bare hexagonal La2O3(0001), reaction La* + BF3(g) → [1 B in La's place]* + LaF3(g) at a top La atom (originally bonded to 6 O), 1.20 nm² cell
functional: ωB97M-V//r2SCAN+rVV10
remark: not checked against measurements
conversion energy ΔE_conv: 1.90 eV